DFT results

PBE+D3(BJ) predicts that a two-dimensional (2D) nanosheet of rhombohedral Ga2TeSe (R3m, no. 160) (2-layer) (remark: doubtful) has an ionization potential of 4.84 eV.
HSE06@PBE predicts that the (001) surface plane of rock-salt MgSe (Fm-3m, no. 225) (film 13.6 angstroms in thickness) has an ionization potential of 5.85 eV.
r²SCAN gives a two-dimensional (2D) nanosheet of MnAsS3 (remark: not the ground state; doubtful) a work function φ of 4.87 eV.
PBE+D2 gives a two-dimensional (2D) nanosheet of orthorhombic NbMoS4 (Pmma, no. 51) (1-layer) a work function φ of 5.98 eV.
revPBE gives monoclinic In2AlGaP3As (Cm, no. 8) (remark: doubtful: it includes the strain energy of another functional's geometry) an enthalpy of mixing ΔH_mix from the Cmm2 end members In2Ga2P3As and In2Al2P3As of 0.998 meV atom⁻¹.
PBEsol predicts that orthorhombic Ta2NbC3 (Immm, no. 71) has a volume of 11.0 A^3/atom.
PBEsol gives a neutral scandium interstitial in monoclinic RbMg4ScAs4 (P2/m, no. 10) (30-atom host supercell, chemical potentials taken from the elemental phases) a formation enthalpy of 0.78 eV.
RPBE gives monoclinic Sc3GaIn2N6 (Pm, no. 6) (remark: doubtful: it includes the strain energy of another functional's geometry) an enthalpy of mixing ΔH_mix from the P21/m end members Sc2InN3 and Ga2InN3 of 30.40 meV atom⁻¹.
PBEsol predicts that the (11-20) surface of HfSiC2 (R3m) (4.9 Å film) (remark: doubtful: the gap is so narrow that the bands may be crossed or inverted) has a calculated bandgap energy of 0.07 eV.
r²SCAN gives La4Zr3O12 (R-3) (remark: doubtful: it includes the strain energy of another functional's geometry) a ΔH_f of -3.81 eV per atom.
PBE+D3(BJ) predicts that a two-dimensional (2D) nanosheet of Td-TaIrTe4 (1-layer) (remark: doubtful) has a work function φ of 4.36 eV.
r²SCAN+D3(BJ) predicts that a two-dimensional (2D) nanosheet of rhombohedral BiSbSe3 (R3m, no. 160) (3-layer) has a ⟨d_NN⟩ of 2.856 angstrom, a geometric thickness (center to center of the outermost atoms) of 26.40 angstrom and a mean layer spacing of 9.738 angstrom.